Calculated properties

r2SCAN+rVV10 gives tellurium-I (remark: doubtful: the gap is so narrow that the bands may be crossed or inverted) a calculated lowest direct bandgap of 0.115 eV. In the lab, it shows a band gap of 0.33 eV (0 K).
optB88-vdW gives an isolated sheet of WCu<sub>2</sub>S<sub>2</sub>Se<sub>2</sub> in #35 (1 layer thick) (remark: doubtful: it includes the strain energy of another functional's geometry) an E<sub>f</sub> of -0.29 eV/atom.
DFT (PBE) gives a (100)-oriented PbSbO<sub>2</sub>Br surface in #107 (7.9 Å thick) a γ<sub>surf</sub> of 0.29 J/m2.
DFT (PBE) gives Sr<sub>3</sub>BaF<sub>4</sub>Cl<sub>4</sub> in #107 a compression modulus of 45 GPa.
PET-OMAD-S (machine-learned potential) predicts that GaMg<sub>2</sub>Be<sub>9</sub> in #189 has a G<sub>H</sub> of 52.84 GPa, a Young's modulus (Voigt–Reuss–Hill average) of 132.2 GPa and a Γ-point frequency of the computational cell's topmost phonon branch of 651.7 cm^-1.
PET-MAD-S 1.6 (machine-learned potential) gives a (001)-oriented lithium aluminium oxide surface in #92 (4.7 Å thick) a γ<sub>surf</sub> of 1.82 J/m2.
DFT (PBE) gives LaY3Se4 in Pm-3m a N(E) within ~0.4 eV of E<sub>F</sub> of 0.529 states/eV per atom.
DFT (LDA) gives an isolated sheet of niobium oxydiiodide in #5 (3 ML) (remark: doubtful) a CBM depth below vacuum of 4.59 eV.
PET-MAD-S 1.6 (machine-learned potential) gives Ga<sub>3</sub>Ta<sub>2</sub> in #83 a c<sub>44</sub> of 74.78 GPa.
DFT (PBE) predicts that a (001)-oriented MnP-type platinum monosilicide surface (11.8 Å thick) (remark: doubtful: it includes the strain energy of another functional's geometry) has a γ<sub>surf</sub> of 1.42 J/m2.
DFT (r2SCAN) gives PdNi<sub>3</sub>Ir<sub>4</sub>Ge<sub>3</sub>Si<sub>5</sub> in #6 a cell volume per atom of 14.1 A^3/atom.
DFT (LDA) predicts that SnTiGeSiO<sub>8</sub> in #1 (remark: doubtful: it includes the strain energy of another functional's geometry) has an E<sub>f</sub> of -2.38 eV/atom.
PBEsol+D3(BJ) predicts that the (001) surface of Sb2O3 in Pccn (10.8 Å film) has an ionization potential of 5.19 eV.
hybrid DFT (HSE06) gives a (001)-oriented rock salt muriate of potash surface in #225 (9.4 Å thick) a calculated lowest direct bandgap of 6.190 eV. As measured, bulk KCl (Fm-3m) has a band gap of 8.7 eV (single crystal, direct).
r2SCAN+rVV10 gives the (110) surface of rock-salt ScS in Fm-3m (3.6 Å film) (remark: doubtful: it includes the strain energy of another functional's geometry) a γ<sub>surf</sub> of 1.28 J/m2.
DFT (PBEsol) predicts that the (11-20) surface of Al2CTe in R3m (9.1 Å film) has a CBM depth below vacuum of 4.03 eV.
PET-MAD-S 1.6+D3(BJ) (machine-learned potential) predicts that SbAs<sub>7</sub>S<sub>12</sub> in #6 has an E<sub>f</sub> of -0.22 eV/atom.
DFT (r2SCAN) gives a neutral Si-on-Ni antisite defect (Si<sub>Ni</sub>) in Ni<sub>2</sub>RuSi<sub>6</sub> in #71 (periodic cell with 36 atoms) a N(E) within ~0.4 eV of E<sub>F</sub> of 0.206 states/eV per atom.
DFT (PBEsol) gives vanadium substituting for Ta in Ru<sub>2</sub>WNb<sub>2</sub>Ta in #99 (1 out of 4) a N(E) within ~0.4 eV of E<sub>F</sub> of 0.904 states/eV per atom.
DFT (PBE) predicts that Pb substituting for In (Pb<sub>In</sub>) in InAl<sub>3</sub> in #139 (1 out of 9) (remark: doubtful) has a N(E) within ~0.4 eV of E<sub>F</sub> of 0.391 states/eV per atom.
DFT (PBEsol) gives a neutral H monovacancy (V<sub>H</sub>) (next to 1 Ce, 10 H and 3 Y) in CeY<sub>2</sub>H<sub>9</sub> in #164 (periodic cell with 36 atoms) (remark: doubtful) a N(E) within ~0.4 eV of E<sub>F</sub> of 0.496 states/eV per atom, a spin polarisation in the vicinity of the Fermi level of 30.00 % and a net spin magnetization integrated over the cell of 1.813 μB.
DFT (PBEsol) predicts that the (11-20) surface of HfMoN2 in P-6m2 (3.6 Å film) has an E<sub>vac</sub> − E<sub>F</sub> of 3.22 eV.
DFT (PBEsol) predicts that a (110)-oriented AgSe surface in #216 (12.4 Å thick) has an average nearest-neighbour interatomic distance of 2.510 Å, a film thickness t from the outermost nuclear positions of 10.71 Å and a min. internuclear distance of 2.504 Å.
DFT (PBEsol) predicts that a (101)-oriented Ti<sub>2</sub>YS<sub>4</sub>I surface in #123 (4.1 Å thick) has an average nearest-neighbour interatomic distance of 2.396 Å, a film thickness t from the outermost nuclear positions of 2.553 Å and a min. internuclear distance of 2.224 Å.